DFT results

Task: estimate the scalar-relativistic LDA result for an isolated pair of neutral P and Pd atoms (lowest electronic state found, relative to the separate atoms) (remark: not checked against measurements).
Answer: interatomic potential at 1.2 Å 34.31 eV, interatomic potential at 1.3 Å 19.88 eV, interatomic potential at 1.4 Å 10.63 eV, interatomic potential at 1.5 Å 4.774 eV, interatomic potential at 1.6 Å 1.094 eV and interatomic potential at 1.8 Å -2.459 eV

Task: estimate the r²SCAN with half a core hole result for an O atom (neighbours Ga at 1.84 Å (which has 4 O), Zn at 2.19 Å (4 O), In at 2.26 Å (5 O), In at 2.35 Å (5 O); 2.91 Å from the defect) at an O vacancy (charge 0; the missing O was bonded to 2 In, 1 Ga and 1 Zn; nearest metals Ga at 1.7 Å, In at 2.0 Å, In at 2.2 Å, Zn at 2.2 Å and Zn at 3.1 Å) in amorphous 2:1:1 indium-gallium-zinc oxide (broadening width 1 eV, energies corrected to reproduce the experimental peak in ZnO) (remark: such values missed their lab check; a learned potential made the glass; it may ionize in a larger cell).
Answer: O K-edge absorption onset at a cross section of 0.25 Mb 531.31 eV, O K-edge XAS centroid (528–548 eV) 538.35 eV, location of the 1st of 2 maxima in the O K-edge absorption cross-section 534.4 eV and energy of the 2nd of 2 peaks in the O K-edge XANES 539.1 eV

Task: estimate the transition-state theory on optB88-vdW//r²SCAN+rVV10 result for the reaction [CH3S]* + Ru(EtCp)2 → EtCp* + [CH3S]Ru(EtCp) (Ru(EtCp)2 = bis(ethylcyclopentadienyl)ruthenium) at a full inhibitor layer of methanethiol (bound by MeSH → CH3S* + ½ H2; 6.3 per nm²), less one molecule per cell, on clean ruthenium (0001) surface (cell footprint 1.57 nm², gas pressure set to 10 Pa) (remark: not checked against measurements; no saddle was found; the products lie above the transition state; with estimated vibrations).
Answer: log10 of the net rate per site in s⁻¹ at 150 °C, ignoring competing reactions -38.5, log10 of the net rate per site in s⁻¹ at 250 °C, ignoring competing reactions -30.6 and log10 of the net rate per site in s⁻¹ at 350 °C, ignoring competing reactions -25.2

Task: estimate the vdW-DF2 result for adsorbed TiCl₄ on bare Pt(111) (molecular adsorbate, areal density 0.94 nm⁻²).
Answer: minimum Ti-Pt distance between adsorbate Ti and surface Pt 2.43 Å

Q: What does r²SCAN+rVV10 give for polar orthorhombic (Pca21) Hf₀.₅Zr₀.₅O₂ with Y on 6.25% of the cation sites and compensating vacancies on 1.56% of the O sites (in-plane cell vectors of the polar phase's (111) plane scaled by 0% biaxial strain, own orientation of lowest energy, one special quasi-random Hf₁₅Zr₁₅Y₂O₆₃ cell)?
A: The Q_Bader(Y), mean is 2.24 e, the Q_Bader(Hf), mean is 2.73 e, the Q_Bader(Zr), mean is 2.69 e and the Q_Bader(O), mean is -1.36 e.

Task: estimate the r²SCAN + transition-state theory result for an interstitial H2 molecule in amorphous In-Zn oxide (In:Zn = 1:1) (mean over sites beside voids) (remark: a learned potential made the glass; not checked against measurements).
Answer: log10(Γ/s⁻¹) of the minimum-barrier H₂ → H(metal) + hydroxyl transition, q = 0, T = 100 °C 7.5, log10(Γ/s⁻¹) of the minimum-barrier H₂ → H(metal) + hydroxyl transition, q = 0, T = 250 °C 8.8 and log10(Γ/s⁻¹) of the minimum-barrier H₂ → H(metal) + hydroxyl transition, q = 0, T = 400 °C 9.5

Task: estimate the PBEsol on r²SCAN geometries result for the (111) coherent twin boundary in cubic AuCu₃ (#221) (remark: not checked against measurements).
Answer: planar fault energy 36.0 mJ/m²

Q: What does rev-vdW-DF2 give for Pt_5 cluster on the clean MgO(100) surface (putative global minimum, unreacted with the surface) (remark: the same calculation in r2SCAN+rVV10 missed its lab check)?
A: The cluster binding energy per atom vs. separated adatoms on the surface (positive = bound) is 1.36 eV, the binding energy of one atom to the rest of the adsorbed cluster, relative to an isolated adatom (positive if bound) is 2.18 eV, the E_form per atom (vs. bulk metal) is 1.89 eV and the energy to split into supported clusters of 3 and 2 atoms is 3.13 eV.